MnGe2Te4 [R-3m] by r²SCAN → elastic shear modulus 16 GPa, E 40 GPa
TlNb6Te3S5 [P-6] by r2SCAN+rVV10 → elastic shear modulus 54 GPa, E 136 GPa